Calculated properties

- CaF2 (calcium fluoride) (Fm-3m), cubic fluorite, shear plane (001), shear direction [110], all other σij = 0: r²SCAN (remark: not checked against measurements; in r2SCAN an instability sets in before the peak) engineering shear strain γ at the ideal shear strength 26.1 %
- Si(100)-2×1 fully covered by H-Si-Si-H dimers, one impact of a neutral 25 eV Ar atom, incident along the normal, aimed at a point 0.1 Å from the middle of the widest gap between the top atoms, on a line that passes 1.91 Å from Si 1.2 Å below the top and 0.15 Å from Si 2.5 Å below the top, slab at 0 K, depths below the host's highest atom, negative above it: r2SCAN molecular dynamics (remark: one trajectory, not a mean) net potential-energy increase ΔEp after 39.9 fs 13.73 eV, net potential-energy increase ΔEp after 41.8 fs 13.47 eV, net potential-energy increase ΔEp after 166.4 fs 18.38 eV, net potential-energy increase ΔEp after 291.8 fs 14.27 eV, net potential-energy increase ΔEp after 417.2 fs 12.40 eV, net potential-energy increase ΔEp after 542.6 fs 10.68 eV
- β-Si3N4(0001) (NH2: 6.0 nm⁻², NH: 6.0 nm⁻²), band of the N-H stretch of weakly hydrogen-bonded NH2 bonded to Hf and Si (one mode per cell) at the reacting site before the step N-HfCl3* + NH3 → N-HfCl2(NH2)* + HCl (earlier: HfCl4 binds at N-H and loses Cl as HCl), A_cell = 1.5 nm²: rev-vdW-DF2 average length of the stretching bonds 1.036 Å
- pair of neutral Cl and Ni atoms in vacuum, lowest-energy state found, classical scattering from the repulsive branch, as a function of c.m. collision energy: scalar-relativistic MP2 (remark: not checked against measurements) diffusion cross section at 100 eV 2.89 Å², diffusion cross section at 300 eV 1.76 Å², diffusion cross section at 1000 eV 0.947 Å², diffusion cross section at 3000 eV 0.449 Å²
- TaAs (tantalum arsenide) (I41md), freestanding nanowire (growth direction [100], diameter 0.62 nm), 6 atoms per unit cell, composition Ta3As3: r²SCAN density of states at the Fermi level 0.710 states/(eV atom)
- Σ49 (9-14)[11-2] symmetric tilt grain boundary in fcc Cu: r2SCAN + Landauer transport (remark: this method missed its lab check) specific resistance 0.153 fΩ m², R̄ 15.0 %, Landauer conductance per unit cross-sectional area 0.9786 ×10¹⁵ S/m²
- FeSi-type PdAl: r²SCAN (remark: not checked against measurements) squared Drude plasma energy 17.9 eV²
- methylated amorphous SiO2 (a model of SiOCH), with 2.8 Si-CH3 and 1.4 OH per nm², reaction O-H* + Ru(EtCp)(NC4H4) → O-Ru(EtCp)* + pyrrole (Ru(EtCp)(NC4H4) = (ethylcyclopentadienyl)(pyrrolyl)ruthenium) at a full inhibitor layer of bis(dimethylamino)dimethylsilane (bound by SiMe2(NMe2)2 + H* → SiC4H12N* + C2H7N; 0.7 per nm²), 1.45 nm² cell, gas at 10 Pa: transition-state theory on HSE06-D3(BJ)//r2SCAN+rVV10 (remark: not checked against measurements; one patch of a glass that a learned potential made; the slab may have a lower form; with estimated vibrations) Arrhenius-form activation energy for release of the gaseous product from the surface at 250 °C 0.63 eV, log10(k_des/s⁻¹) of the gaseous product at 250 °C 11.4
- SiO2-covered Si(001), Si atom (bonded to 4 Si at 2.38 to 2.47 Å; 0.9 Å into the Si from the interface) in a stack: HSE06 ΔSCF (remark: atoms' shifts narrowly missed their lab check; one small model of the interface; the frozen core made Si's shifts 12% too large in test molecules) Si 2p binding energy shift relative to the average inside the Si layer 0.36 eV
- zinc-blende InP (F-43m), interstitial Mg, charge +2, no free-carrier scattering, 1e20 defects/cm³: PBEsol (partly with r2SCAN force constants) + T-matrix and Boltzmann transport (remark: the same calculation in r2SCAN missed its lab check on dopants that give free carriers; the defect's scattering is probably a little low) κL at 200 K 37.6 W m-1 K-1, κL at 400 K 19.8 W m-1 K-1, κL at 600 K 13.0 W m-1 K-1
- gaseous InMe2(CH2tBu), name: dimethyl(neopentyl)indium: ωB97M-V//ωB97X-D3(BJ) r_rms (added-electron orbital, anion at its optimized geometry) 2.3 Å
- diffusion of the Al self-interstitial along the coincidence interface of Al-terminated θ-CuAl2(001) with two sheets of graphene, coincidence lattice of 3:20 surface meshes, azimuthal rotation 15°, graphene strained by 3.5% and -0.4%: RPBE+D4 (remark: the same calculation in r2SCAN missed its lab check; an idealized interface; its dispersion energy is unsure; the defect's lowest form includes an antisite, and might come apart) defect segregation energy, E_seg, from the CuAl2 bulk to the boundary (negative for attraction) -0.73 eV